r2SCAN+rVV10 gives C8H10Cl3PTi (P-1, No. 2) an electrons per atom (filled shells, Ti 3d) of 2.5, an electrons per atom (filled shells, C 2p) of 3.2, an electrons per atom (filled shells, P 3p) of 3.0, an electrons per atom (filled shells, H 1s) of 0.7, a band centre from the valence band top (filled shells, H 1s) of -4.74 eV and an electrons per atom (filled shells, Cl 3p) of 5.4.

DFT (r2SCAN) gives Eu2ZnVO2S2 (P3m1) a quadrupole coupling size (V) of 7.15 MHz and a highest NQR line (V) of 1.53 MHz.

r2SCAN+U gives FeNi2GeO6 (P1, No. 1) a net magnetic moment of 0.00 μB/atom.

DFT (r2SCAN) predicts that Pd5Cu2Au (I4/mmm) has a formation energy of -0.07 eV/atom.

DFT (r2SCAN) predicts that Pt4La3P2 (C2/m, No. 12) has a bulk modulus of 121 GPa.

r2SCAN+rVV10 predicts that Tl2Ca2US6 (C2/m) has a field gradient Vzz (Tl) of -6.07 ×10²¹ V/m², a field gradient's asymmetry (Tl) of 0.09, a field gradient Vzz (Ca) of 1.02 ×10²¹ V/m², a field gradient's asymmetry (Ca) of 0.01, a quadrupole coupling size (Ca) of 1.01 MHz and a highest NQR line (Ca) of 0.215 MHz.

r2SCAN+rVV10 predicts that Rb2TlPaTe4 (P2/m) has a field gradient Vzz (Tl) of -2.60 ×10²¹ V/m² and a field gradient's asymmetry (Tl) of 0.82.

DFT (r2SCAN) gives CuYPbSe3 (Cmcm, No. 63) a hole mass (along a) of 0.56 m_e, a hole mass (along b) of 1.9 m_e and a hole mass (along c) of 1.9 m_e.

DFT (r2SCAN) predicts that 121Sb Mössbauer spectroscopy of Ni5GeSb (P4/mmm, No. 123) has an isomer shift against InSb (Sb) of 3.43 mm/s, a quadrupole coupling (Sb) of 0.71 mm/s, a field gradient Vzz (Sb) of -1.63 ×10²¹ V/m² and a field gradient's asymmetry (Sb) of 0.00.

DFT (r2SCAN) predicts that In2Cu2La (I4/mmm, No. 139) (remark: metallic, and in good metals electrons carry most of the heat) has a bulk over shear modulus of 2.26, a longitudinal sound speed of 4.07 km/s, a transverse sound speed of 2.14 km/s, a mean sound speed of 2.40 km/s, a Debye temperature of 257 K and a minimum lattice thermal conductivity of 0.60 W/(m K).

DFT (r2SCAN) predicts that V5Mn4Co (P4/mmm) has a log moment slope with log volume of 2.16 and a hydrostatic bulk modulus of 104 GPa.

DFT (r2SCAN) gives ordered In0.25Al0.75As (P-43m, No. 215) a mean electron effective mass of 0.47 m_e.

r2SCAN shifted to the HSE06 gap predicts that ordered LiVSe1.5S0.5 (P3m1, No. 156) has a refractive index at 589 nm (across c) of 3.73 and a refractive index at 589 nm (along c) of 2.95.

DFT (r2SCAN) gives La2RuIr3As4 (P-4m2) a colour CIELAB (L*) of 73, a colour CIELAB (a*) of 0.00, a colour CIELAB (b*) of 3 and a colour CIELAB (C*) of 3.

DFT (r2SCAN) predicts that WNb6Ta2 (P-1, No. 2) has an electrons per atom (filled shells, Ta 5d) of 3.9, a band centre from the Fermi level (filled shells, Ta 5d) of -1.67 eV, an electrons per atom (filled shells, Nb 4d) of 4.3, a band centre from the Fermi level (filled shells, Nb 4d) of -1.73 eV, an electrons per atom (filled shells, W 5d) of 4.9 and a band centre from the Fermi level (filled shells, W 5d) of -1.99 eV.

DFT (r2SCAN) predicts that MoMgSc (P4/nmm, No. 129) has a states at the Fermi level per eV per atom of its element (Sc 3d) of 0.68 and a states at the Fermi level per eV per atom of its element (Mo 4d) of 0.63.